When ZrTaNbWS8 in #8 is calculated with MS0 (remark: doubtful: it includes the strain energy of another functional's geometry), the formation energy is -1.02 eV/atom.

We ran vdW-DF-cx on ScGa in #62 (remark: doubtful: it includes the strain energy of another functional's geometry) and found that its formation energy is -0.64 eV/atom.

When Ti2SnS4Te2 in #8 is calculated with r²SCAN+rVV10, the formation energy is -0.97 eV/atom.

When W2Se3Te in #160 is calculated with DFT-HSE06 (remark: doubtful: it includes the strain energy of another functional's geometry), the formation energy is -0.44 eV/atom.

When Cu2CdSe4 in #88 is calculated with DFT-PBEsol, the formation energy is -0.12 eV/atom.

We ran DFT-HSE06 on BaAsP2 in P-1 and found that its formation energy is -0.76 eV/atom.

We ran DFT-r2SCAN on lead(IV) oxide (PbO2) in #141 and found that its formation energy is -0.89 eV/atom. In experiments on PbO2 (β, P42/mnm), the formation enthalpy is -66.12 kcal/mol, or -0.9557 eV/atom (298 K).

We ran DFT (LDA) on Hg6TeS5 in P31m and found that its formation energy is -0.31 eV/atom.

When Nb3Au2 in #139 is calculated with r²SCAN+SOC, the formation energy is -0.22 eV/atom.

We ran DFT-PBEsol on Co4Pt6Ni2CuAu3 in P1 and found that its formation energy is 0.02 eV/atom.

When VTa2Se4 in #12 is calculated with BEEF-vdW (remark: doubtful: it includes the strain energy of another functional's geometry), the formation energy is -0.67 eV/atom.

We ran rev-vdW-DF2 on KH2I in #11 and found that its formation energy is -0.84 eV/atom.

When Ba3ScAlO6 in #65 is calculated with DFT-r2SCAN, the formation energy is -3.23 eV/atom.

When Sb6S2Te7 in #12 is calculated with r²SCAN+D3(BJ), the formation energy is -0.15 eV/atom.

When SnO2 in Fd-3m is calculated with DFT-r2SCAN, the formation energy is -1.63 eV/atom. When SnO2 (tetragonal, P42/mnm) is measured, the formation enthalpy is -577.63 kJ/mol (298 K).

When RbKAg2Te2 in #164 is calculated with r²SCAN+rVV10 (remark: doubtful: it includes the strain energy of another functional's geometry), the formation energy is -0.74 eV/atom.

When WHfSSe2Te in #156 is calculated with DFT-HSE06 (remark: doubtful: it includes the strain energy of another functional's geometry), the formation energy is -0.85 eV/atom.

When GeSn8C3 in P3m1 is calculated with DFT-HSE06 (remark: doubtful: it includes the strain energy of another functional's geometry), the formation energy is 0.66 eV/atom.

We ran PET-OMAD-S (machine-learned potential) on Zn3Cd5S8 in Pm and found that its formation energy is -0.69 eV/atom.

We ran TM on TaTiNbMo3 in #10 (remark: doubtful: it includes the strain energy of another functional's geometry) and found that its formation energy is -0.08 eV/atom.

We ran DFT-HSE06 on Pd2AgSn in #123 and found that its formation energy is -0.46 eV/atom.

We ran DFT-r2SCAN on Ba6Cr3O14 in #143 and found that its formation energy is -2.61 eV/atom.

When V2Cr2C3 in #12 is calculated with WC (remark: doubtful: it includes the strain energy of another functional's geometry), the formation energy is -0.41 eV/atom.

When B2 CoFe is calculated with DFT (LDA) (remark: doubtful: it includes the strain energy of another functional's geometry), the formation energy is 0.06 eV/atom.